Au3Ge4La2Sc (P-4m2, no. 115) by r2SCAN → NN Au–Ge separation 2.55 Å, NN Sc–Ge separation 2.72 Å, NN La–Au separation 3.37 Å